TiIrRhPt (space group Pmmm) / r2SCAN meta-GGA (remark: doubtful) / energy of mixing ΔE_mix (reference states: TiIrPt2 and TiIrRh2, both in space group P4/mmm) -42.88 meV per atom